{"formula": "Ni8Co2Mn", "sg": "C2/m, monoclinic", "xc": "DFT (r2SCAN)", "formation energy [eV/atom]": -0.06}
{"formula": "half-Heusler MgPdSb", "sg": "F-43m", "xc": "DFT (r2SCAN)", "formation energy [eV/atom]": -0.67}
{"formula": "L12 Pd3Sc", "sg": "Pm-3m, cubic", "xc": "DFT (r2SCAN)", "formation energy [eV/atom]": -0.87}
{"formula": "TaTi5C3", "sg": "C2/m, monoclinic", "xc": "DFT (r2SCAN)", "formation energy [eV/atom]": -0.72}
{"formula": "ZnCuAgGeTe4", "sg": "I-4, tetragonal", "xc": "r2SCANh", "formation energy [eV/atom]": -0.27}
{"formula": "ordered Hg0.75Zn0.25Se", "sg": "I-42m, tetragonal", "xc": "r2SCANh", "formation energy [eV/atom]": -0.44}
{"formula": "cobalt dititanate", "sg": "Cmcm, orthorhombic", "xc": "r2SCAN+U", "formation energy [eV/atom]": -2.81}
{"formula": "W3B2", "sg": "P4/mbm, tetragonal", "xc": "DFT (r2SCAN)", "formation energy [eV/atom]": -0.28}